Crystal, Case, Theory, Remark, new N-H bond length in the product [Å]
β-Si3N4(0001) surface with 6.0 Cl atoms and 6.0 NH groups per nm², "etch step (*N)SiCl3 + HCl(g) → *NH + SiCl4(g) (HCl breaking the last Si-N back bond; once the site has reacted with 2 HCl), 1.50 nm² cell", r²SCAN+rVV10, includes the strain of a crowded layer, 1.01